| Formula | Symmetry | Functional | CIELAB lightness | CIELAB red-green coordinate a* | b* value | Metric chroma C*_ab |
|---|---|---|---|---|---|---|
| Mg2CuAl | P4mm | r2SCAN | 92 | 1 | 0.00 | 1 |